Q: What does r2SCAN molecular dynamics give for one impact of a neutral 5 eV Cl atom on amorphous SiO2 with 1.4 free OH per nm² (incident along the normal, aimed at a point 0.1 Å from the highest Si atom, on a line that passes 1.28 Å from O at the top and 1.96 Å from H 0.1 Å above the top, slab at 0 K, at the moment of the greatest force on the projectile) (remark: the total energy wasn't well conserved; one trajectory, not a mean; a learned potential made the glass)?
A: The projectile KE is 0.42 eV.

Task: estimate the ωB97M-V//ωB97X-D3(BJ) result for the gas-phase ligand exchange CpNi(allyl) + SiCl₄ → CpNiCl + SiCl₃CH₂CHCH₂ (remark: not checked against measurements; part of the path wasn't followed, so the barrier may be higher).
Answer: enthalpic barrier at 298 K from infinitely separated reactants along the singlet reaction path 116.7 kJ/mol

Task: estimate the PBEsol on r2SCAN geometries result for dissolved Pt in V2N (P-31m) (rich limits set by the pure elements or spontaneous vacancies, ignoring other compounds) (remark: not checked against measurements).
Answer: equilibrium interstitial diffusion activation energy Q in the V-rich limit, measured from its lowest-energy site 4.20 eV and equilibrium interstitial diffusion activation energy Q in the N-rich limit, measured from its lowest-energy site 5.88 eV

Task: estimate the harmonic transition-state theory on RPBE//rev-vdW-DF2 result for dissociation of adsorbed TaBr into adsorbed Ta and Br on Al-terminated Al₃Ta(110) precovered with 6.5 Al per nm² (slab area 1.4 × 10⁻¹⁴ cm² per cell) (remark: the barrier may be too high, as the path starts above the reactants' lowest state; the surface itself rearranges).
Answer: log10 kf(200 °C) in s⁻¹ 0.8, log10 kf(300 °C) in s⁻¹ 2.8 and log10 kf(400 °C) in s⁻¹ 4.2